First-principles data

glassy InGaZnO₄, 10 non-hydroxyl O atoms (those within 4 Å of the defect) at interstitial H (charge +1; as a hydroxyl; nearest metals In at 2.6 Å, In at 2.6 Å, In at 2.8 Å, Ga at 3.3 Å and In at 3.3 Å) by r2SCAN meta-GGA (remark: not checked against measurements; a learned potential made the glass; without the cell's charged background, about 0.2 eV higher per unit of positive charge) -> mean O 1s ΔBE (initial state, same atoms, defective minus defect-free) 0.16 eV